First-principles data

compound & symmetry & system & functional & remark & static relative permittivity & experimental value \\
\hline
ZnScGaS3Te & P1 & - & DFT (PBEsol) & - & 12.5 & - \\
Pb4O2SBr2 & C2/m & - & DFT (r2SCAN) & - & 26.9 & - \\
Be$_2$Si$_2$P$_3$Sb & No. 5 & - & DFT (r2SCAN) & doubtful & 10.9 & - \\
RbBaSrO$_6$I & No. 146 & - & DFT (r2SCAN) & - & 9.7 & - \\
Ir2BiSbP2 & P21 & - & DFT (PBEsol) & doubtful & 33.7 & - \\
33R-SiC & - & - & DFT (r2SCAN) & - & 9.9 & SiC (3C and 6H): static permittivity = 9.7 \\
BaTiV$_2$O$_8$ & No. 12 & - & DFT (PBEsol) & - & 23.1 & - \\
CsY$_2$TlSe$_4$ & No. 187 & uniaxially strained by +1% along [0001] & DFT (PBEsol) & - & 15.9 & - \\
SnZnSe$_2$ & No. 8 & - & DFT (PBEsol) & - & 14.9 & - \\
Ba4SbI4Cl & Immm & - & DFT (r2SCAN) & - & 10.0 & - \\
Ga$_4$AlP$_4$As & No. 44 & under biaxial strain of +0.8% in the (010) plane & DFT (r2SCAN) & - & 11.5 & - \\
Mg2Ge2PSb3 & C2 & - & DFT (r2SCAN) & doubtful & 14.2 & - \\
Cs$_2$Li$_3$I$_5$ & No. 12 & at 4 GPa & DFT (r2SCAN) & - & 6.7 & - \\
InBr$_2$I & No. 194 & - & DFT (PBEsol) & doubtful & 12.9 & - \\
RbK3Zn2As2H2 & Pm & -3.6% uniaxial strain along [001] & DFT (PBEsol) & - & 10.2 & - \\
LaLuV$_2$O$_8$ & No. 119 & - & DFT (r2SCAN) & - & 12.7 & - \\
Co$_4$P$_4$SeS$_3$ & No. 146 & under biaxial strain of -1.2% in the (10$\bar{1}$0) plane & DFT (r2SCAN) & - & 21.3 & - \\
KBiTi2O6 & P4mm & - & DFT (PBEsol) & doubtful: two programs disagree under PBEsol & 76.8 & static permittivity = 500 (tetragonal, along c, 298 K) \\
SrO$_2$ & No. 63 & uniaxially strained by -2% along [100] & DFT (PBEsol) & - & 6.9 & - \\
Cu2ZnSiS4 & Pmn21 & at 10 GPa & DFT (PBEsol) & - & 9.4 & - \\
ZnGa2SSe3 & P1 & - & DFT (r2SCAN) & - & 9.5 & - \\
ScAlNb$_2$O$_8$ & No. 3 & - & DFT (PBEsol) & - & 26.0 & - \\
Li2InAlS2Se2 & C2 & - & DFT (PBEsol) & - & 8.0 & - \\
MgAgCl$_3$ & No. 148 & - & DFT (r2SCAN) & - & 8.1 & - \\
cubic perovskite CsMgCl$_3$ & - & at 4 GPa & BLYP & - & 7.9 & - \\
KGaS$_2$ & No. 15 & - & DFT (PBEsol) & - & 7.9 & - \\
Mg$_2$AgGaSe$_4$ & No. 121 & applied [100]–[001] shear of +1.12% & DFT (PBEsol) & - & 9.0 & - \\
BaCaOS & P63mc & - & r2SCAN+D3(BJ)-ATM & - & 9.3 & - \\
Ca$_3$GeS$_4$ & No. 25 & - & DFT (PBEsol) & doubtful & 39.7 & - \\
MgCd3SeTe3 & Pmm2 & +1% uniaxial strain along [010] & DFT (r2SCAN) & - & 9.7 & - \\
K3Li3P2 & R-3m & - & r2SCAN+D4 & - & 13.9 & - \\
InGaAlBSb4 & I-4 & - & DFT (r2SCAN) & doubtful & 15.2 & - \\